Compound & Symmetry & Case & Method & Remark & Result \\
\hline
WAlO4 & I41/a & - & DFT (PBEsol) & - & DOS within ~0.4 eV of EF 0.458 states/eV per atom; ΔE vs. C2/m order 127.5 meV per atom \\
GeS4Sc5Se & No. 12 & biaxial ε∥ = +3.6%, (010) plane & DFT (r2SCAN) & - & DOS within ~0.4 eV of EF 0.247 states/eV per atom; strain energy per atom 27.77 meV per atom; mean in-plane normal stress in the tension-positive convention 5.574 GPa \\
Mg3MoN3 & No. 63 & - & WC & - & DOS within ~0.4 eV of EF 0.129 states/eV per atom \\
CaIrRhO6 & P-31m & - & SOGGA & - & DOS within ~0.4 eV of EF 0.736 states/eV per atom; spin polarization near the Fermi level 7.50 %; largest on-site spin moment 0.614 Bohr magnetons \\
Br2Pt & No. 205 & - & DFT (r2SCAN) & - & DOS within ~0.4 eV of EF 0.508 states/eV per atom \\
Au4In3Sn3Sb2 & R3m & - & DFT (PBEsol) & - & DOS within ~0.4 eV of EF 0.430 states/eV per atom \\
Bi3Pd8SbSr4 & No. 42 & biaxial ε∥ = +3%, (010) plane & hybrid DFT (HSE06) & - & DOS within ~0.4 eV of EF 0.303 states/eV per atom; strain energy per atom 12.87 meV per atom; mean in-plane normal stress in the tension-positive convention 2.683 GPa \\
Ge3U & No. 221 & - & WC & - & DOS within ~0.4 eV of EF 1.097 states/eV per atom \\
IrMoO5 & No. 51 & - & DFT (PBEsol) & - & DOS within ~0.4 eV of EF 0.355 states/eV per atom \\
C4NiSc2 & No. 72 & - & DFT (r2SCAN) & - & DOS within ~0.4 eV of EF 0.242 states/eV per atom \\
Pd8Sn3 & C2/m & +4.5% uniaxial strain along [100], other dimensions held & DFT (PBEsol) & doubtful: the average over energy may be far from the value at the Fermi level itself, and can even change the other way & DOS within ~0.4 eV of EF 0.477 states/eV per atom \\
AsBi5Ga5In & No. 156 & - & DFT (LDA) & - & DOS within ~0.4 eV of EF 0.106 states/eV per atom \\
MoO4Pt & No. 18 & - & MS-PBEl & - & DOS within ~0.4 eV of EF 0.529 states/eV per atom \\
FeCu2Zn & P4/mmm & - & DFT (PBEsol) & doubtful & DOS within ~0.4 eV of EF 0.544 states/eV per atom; spin polarization near the Fermi level -38.24 %; Hill-averaged shear modulus GH 65.28 GPa; aggregate Young's modulus Y (VRH) 171.6 GPa; highest Gamma-point phonon wavenumber of the calculated cell 259.6 cm-1; largest on-site spin moment 2.533 Bohr magnetons \\
AgBi2F8 & No. 12 & at 5 GPa & DFT (PBEsol) & - & DOS within ~0.4 eV of EF 0.425 states/eV per atom \\
Ni3HgAlGa & Pmmm & +1% biaxial strain in the (001) plane & DFT (PBEsol) & - & DOS within ~0.4 eV of EF 0.486 states/eV per atom; strain energy per atom 1.388 meV per atom; mean in-plane normal stress in the tension-positive convention 1.750 GPa \\